Compound, Symmetry, Theory, Result
BeInPO4, #33, r2SCAN, In 5s PDOS per atom integrated over occupied states 1.6; DOS-weighted average of E − E_VBM over occupied In 5s states -2.44 eV; In 5p PDOS per atom integrated over occupied states 0.7; DOS-weighted average of E − E_VBM over occupied In 5p states -3.76 eV; P 3p PDOS per atom integrated over occupied states 1.1; DOS-weighted average of E − E_VBM over occupied P 3p states -7.55 eV
Cu2Au5Al, #55, r2SCAN, Cu 3d PDOS per atom integrated over occupied states 9.8; band center ε_3d − EF of occupied Cu states -2.52 eV; Au 5d PDOS per atom integrated over occupied states 9.7; band center ε_5d − EF of occupied Au states -4.98 eV; Al 3p PDOS per atom integrated over occupied states 2.6; band center ε_3p − EF of occupied Al states -4.71 eV
Mg3WN3, #63, r2SCAN, W 5d PDOS per atom integrated over occupied states 4.3; band center ε_5d − EF of occupied W states -3.88 eV; N 2p PDOS per atom integrated over occupied states 4.7; band center ε_2p − EF of occupied N states -4.09 eV
Fe(SO4)2, #12, r2SCAN+U+rVV10, Fe 3d PDOS per atom integrated over occupied states 5.6; band center ε_3d − EF of occupied Fe states -6.01 eV; S 3p PDOS per atom integrated over occupied states 1.2; band center ε_3p − EF of occupied S states -6.27 eV; O 2p PDOS per atom integrated over occupied states 4.8; band center ε_2p − EF of occupied O states -3.17 eV
Tl4BiF7, #12, r2SCAN+rVV10, Bi 6p PDOS per atom integrated over occupied states 1.0; DOS-weighted average of E − E_VBM over occupied Bi 6p states -4.53 eV; F 2p PDOS per atom integrated over occupied states 5.6; DOS-weighted average of E − E_VBM over occupied F 2p states -3.14 eV
CeB2O4Cl, P-1, r2SCAN+U, O 2p PDOS per atom integrated over occupied states 4.8; DOS-weighted average of E − E_VBM over occupied O 2p states -5.31 eV; Cl 3p PDOS per atom integrated over occupied states 5.5; DOS-weighted average of E − E_VBM over occupied Cl 3p states -2.98 eV
Ti12In3Bi, #47, r2SCAN, Bi 6s PDOS per atom integrated over occupied states 1.6; band center ε_6s − EF of occupied Bi states -12.11 eV; Bi 6p PDOS per atom integrated over occupied states 3.8; band center ε_6p − EF of occupied Bi states -3.90 eV
Sc2Os5B4, #55, r2SCAN, Sc 3d PDOS per atom integrated over occupied states 1.9; band center ε_3d − EF of occupied Sc states -3.37 eV; Os 5d PDOS per atom integrated over occupied states 6.9; band center ε_5d − EF of occupied Os states -3.94 eV; B 2p PDOS per atom integrated over occupied states 2.6; band center ε_2p − EF of occupied B states -5.57 eV
C13H15ClN4O3, P1, r2SCAN+rVV10, C 2p PDOS per atom integrated over occupied states 2.6; DOS-weighted average of E − E_VBM over occupied C 2p states -4.96 eV; H 1s PDOS per atom integrated over occupied states 0.7; DOS-weighted average of E − E_VBM over occupied H 1s states -5.03 eV; O 2p PDOS per atom integrated over occupied states 4.6; DOS-weighted average of E − E_VBM over occupied O 2p states -3.18 eV
SrHfCu4Al2, P-6m2, r2SCAN, Hf 5d PDOS per atom integrated over occupied states 3.4; band center ε_5d − EF of occupied Hf states -2.67 eV; Cu 3d PDOS per atom integrated over occupied states 9.7; band center ε_3d − EF of occupied Cu states -3.46 eV; Al 3p PDOS per atom integrated over occupied states 2.8; band center ε_3p − EF of occupied Al states -2.89 eV
Ca3Y, P-6m2, r2SCAN, Y 4d PDOS per atom integrated over occupied states 2.2; band center ε_4d − EF of occupied Y states -0.77 eV
Ni9PtGe2, #123, r2SCAN, Ge 4p PDOS per atom integrated over occupied states 3.1; band center ε_4p − EF of occupied Ge states -4.96 eV
NaAc(CO3)2, Pmc21, r2SCAN, Ac 6d PDOS per atom integrated over occupied states 1.0; DOS-weighted average of E − E_VBM over occupied Ac 6d states -3.84 eV; Ac 5f PDOS per atom integrated over occupied states 0.4; DOS-weighted average of E − E_VBM over occupied Ac 5f states -3.26 eV; C 2p PDOS per atom integrated over occupied states 1.4; DOS-weighted average of E − E_VBM over occupied C 2p states -5.86 eV
La2Pd2Pt4Si, #139, r2SCAN, La 5d PDOS per atom integrated over occupied states 2.0; band center ε_5d − EF of occupied La states -3.68 eV; La 4f PDOS per atom integrated over occupied states 0.2; band center ε_4f − EF of occupied La states -2.98 eV; Pd 4d PDOS per atom integrated over occupied states 9.3; band center ε_4d − EF of occupied Pd states -3.36 eV
Rb2KCrH6, #225, r2SCAN, H 1s PDOS per atom integrated over occupied states 1.4; DOS-weighted average of E − E_VBM over occupied H 1s states -1.54 eV
LaCo3Sn2, #194, r2SCAN, Sn 5s PDOS per atom integrated over occupied states 1.4; band center ε_5s − EF of occupied Sn states -7.98 eV; Sn 5p PDOS per atom integrated over occupied states 3.0; band center ε_5p − EF of occupied Sn states -3.07 eV
Hf6PtAs2, #189, r2SCAN, Hf 5d PDOS per atom integrated over occupied states 3.1; band center ε_5d − EF of occupied Hf states -2.23 eV; Pt 5d PDOS per atom integrated over occupied states 8.7; band center ε_5d − EF of occupied Pt states -4.81 eV; As 4s PDOS per atom integrated over occupied states 1.5; band center ε_4s − EF of occupied As states -12.07 eV
Hf2ZrNi4Bi4, I-42m, r2SCAN, Bi 6s PDOS per atom integrated over occupied states 1.6; DOS-weighted average of E − E_VBM over occupied Bi 6s states -11.32 eV; Bi 6p PDOS per atom integrated over occupied states 3.7; DOS-weighted average of E − E_VBM over occupied Bi 6p states -3.07 eV
Hf3SbS8, #166, r2SCAN+rVV10, Hf 5d PDOS per atom integrated over occupied states 2.6; Sb 5s PDOS per atom integrated over occupied states 1.7; band center ε_5s − EF of occupied Sb states -9.34 eV; Sb 5p PDOS per atom integrated over occupied states 2.3; S 3p PDOS per atom integrated over occupied states 4.6; band center ε_3p − EF of occupied S states -2.96 eV
Os3AlSi2, #123, r2SCAN, Os 5d PDOS per atom integrated over occupied states 7.3; band center ε_5d − EF of occupied Os states -3.16 eV; Al 3p PDOS per atom integrated over occupied states 2.1; band center ε_3p − EF of occupied Al states -4.76 eV; Si 3p PDOS per atom integrated over occupied states 2.6; band center ε_3p − EF of occupied Si states -5.45 eV
Sc2PdPt, #225, r2SCAN, Sc 3d PDOS per atom integrated over occupied states 1.8; band center ε_3d − EF of occupied Sc states -2.79 eV; Pd 4d PDOS per atom integrated over occupied states 9.3; band center ε_4d − EF of occupied Pd states -3.65 eV; Pt 5d PDOS per atom integrated over occupied states 9.0; band center ε_5d − EF of occupied Pt states -3.94 eV
MoRh7, #225, r2SCAN, Mo 4d PDOS per atom integrated over occupied states 5.0; band center ε_4d − EF of occupied Mo states -3.37 eV; Rh 4d PDOS per atom integrated over occupied states 8.1; band center ε_4d − EF of occupied Rh states -3.22 eV
BaPuO2(TeO3)2, #12, r2SCAN+rVV10, Te 5s PDOS per atom integrated over occupied states 1.3; DOS-weighted average of E − E_VBM over occupied Te 5s states -7.91 eV; Te 5p PDOS per atom integrated over occupied states 1.9; DOS-weighted average of E − E_VBM over occupied Te 5p states -3.89 eV; O 2p PDOS per atom integrated over occupied states 4.8; DOS-weighted average of E − E_VBM over occupied O 2p states -2.55 eV
La3Ti3O8Se2, #11, r2SCAN+U, La 5d PDOS per atom integrated over occupied states 1.2; DOS-weighted average of E − E_VBM over occupied La 5d states -4.10 eV; La 4f PDOS per atom integrated over occupied states 0.2; DOS-weighted average of E − E_VBM over occupied La 4f states -3.29 eV; Ti 3d PDOS per atom integrated over occupied states 2.0; DOS-weighted average of E − E_VBM over occupied Ti 3d states -4.96 eV